## an extra Ir atom in phosphosilicate glass with one P to eight Si, charge +3, Fermi level at mid-gap, mean over cells' lowest sites
r2SCAN+rVV10 on r2SCAN geometries results
remark: not checked against measurements; the glass is a bond-switching model
solution energy (against bulk Ir): 10.27 eV
solution energy (against a free Ir atom): 2.69 eV